Calculated properties

compound  space group  method  G-modulus [GPa]  modulus of elasticity [GPa]
Ga4AlN5  I-4  r²SCAN+rVV10  115  291